When monoclinic Nb6C2ON3 (Cm) (+1.2% equibiaxial strain in (001)) is calculated with r²SCAN, the density of electronic states g(E) within roughly 0.4 eV on either side of the Fermi level is 0.149 states/eV per atom, the strain energy is 5.661 meV atom⁻¹ and the ⟨σ_∥⟩ (tension positive) is 6.381 GPa. We ran r²SCAN on orthorhombic ordered ZrZnAl1.5In0.5 (Fmmm) and found that its density of electronic states g(E) within roughly 0.4 eV on either side of the Fermi level is 0.242 states/eV per atom, its highest Gamma-point phonon wavenumber of the calculated cell is 333.9 cm⁻¹ and its ΔE_mix vs. P4/mmm ZrZnAl2 and P4/mmm ZrZnIn2 is 25.16 meV atom⁻¹. When tetragonal CaY2Cu2Au (I4mm) is calculated with r²SCAN, the density of electronic states g(E) within roughly 0.4 eV on either side of the Fermi level is 0.602 states/eV per atom. We ran SG4 on ZnPbBiSb (Cc) and found that its density of electronic states g(E) within roughly 0.4 eV on either side of the Fermi level is 0.243 states/eV per atom. When trigonal Pd9Ag2Au (P-3m1) is calculated with WC, the density of electronic states g(E) within roughly 0.4 eV on either side of the Fermi level is 1.130 states/eV per atom. When In3Te2S2 (C2/m) is calculated with TM, the density of electronic states g(E) within roughly 0.4 eV on either side of the Fermi level is 0.230 states/eV per atom. We ran optB88-vdW on 1T-tungsten disulfide and found that its density of electronic states g(E) within roughly 0.4 eV on either side of the Fermi level is 0.427 states/eV per atom. We ran AM05 on rhombohedral ordered Mg0.75Zn0.25Ge2 (R-3m) and found that its density of electronic states g(E) within roughly 0.4 eV on either side of the Fermi level is 0.260 states/eV per atom. When fluorite-type copper dialuminide (Fm-3m) is calculated with DFT-LDA, the density of electronic states g(E) within roughly 0.4 eV on either side of the Fermi level is 0.294 states/eV per atom. When WNb3SSe7 (P3m1) is calculated with GFN1-xTB (tight binding) (remark: doubtful: it relaxed to a cell whose proportions differ from the given one's by over 8%), the density of electronic states g(E) within roughly 0.4 eV on either side of the Fermi level is 0.842 states/eV per atom. We ran GGA-PBEsol on γ-MoC (P-6m2) and found that its density of electronic states g(E) within roughly 0.4 eV on either side of the Fermi level is 0.229 states/eV per atom, its G_VRH is 259.0 GPa, its Hill Young's modulus E_H is 630.9 GPa, its C11 is 658.7 GPa, its C12 is 222.9 GPa and its C13 is 177.5 GPa. We ran GGA-PBEsol on L12 TiPd3 and found that its density of electronic states g(E) within roughly 0.4 eV on either side of the Fermi level is 0.867 states/eV per atom.